DFT results

DFT-PBE run on Sc2PBr3 (space group P4/mmm) finished: heat of formation = -1.3 eV/atom
DFT-r2SCAN run on rock-salt lead telluride (space group Fm-3m), neutral native Pb interstitial (Pb_{i}), tellurium-rich, 32 atoms/cell finished: ΔEf = 3.8 eV